When cubic Pd2MgAs in Fm-3m, #225 is calculated with DFT (r2SCAN), the calculated density is 8.31 g/cm^3, the energy relative to competing phases is 104 meV per atom, the cohesive energy (E_coh) is 3.68 eV per atom and the D(E_F) is 0.40 per eV per atom.
When monoclinic BaSbSe2F in P21/m, #11 is calculated with r2SCAN+rVV10, the calculated density is 5.53 g/cm^3, the energy relative to competing phases is 20 meV per atom and the cohesive energy (E_coh) is 4.18 eV per atom.
When cubic IrFe3N in Pm-3m, #221 is calculated with DFT-PBE, the calculated density is 11.13 g/cm^3, the energy relative to competing phases is 76 meV per atom, the cohesive energy (E_coh) is 5.49 eV per atom and the D(E_F) is 1.04 per eV per atom.
When tetragonal ThSb2 (thorium diantimonide) in P4/nmm, #129 is calculated with DFT (r2SCAN), the calculated density is 8.82 g/cm^3, the energy relative to competing phases is -61 meV per atom, the cohesive energy (E_coh) is 4.60 eV per atom and the D(E_F) is 0.34 per eV per atom.